1. LaY5P6 (space group C2/m): PET-MAD-S 1.6 (machine-learned potential) bulk modulus 79 GPa
2. Ti6CN2 (space group P42/mnm): DFT-PBEsol bulk modulus 212 GPa